Within PBEsol ΔSCF on r²SCAN+rVV10 geometries, a surface Hf atom (bonded to 6 O and N, and to F of the adsorbate; 1.5 Å below the adsorbate-free surface's top heavy atom) beside intact adsorbed BF3 on aminated m-HfO2(001) with 3.8 bridging NH2/nm² and 3.8 bridging OH/nm² (coverage 0.95 × 10¹⁴ cm⁻²) (remark: its lab check passed, but had no case like this; the surface is metastable, as it has a lower form; its calibration, in a metal, may not carry over; less sure for a transition metal in a compound) is found to have a binding energy E_b of the hafnium 4f7/2 level with respect to the vacuum level of the surface without adsorbates (calibrated to one measured line) of 20.78 eV.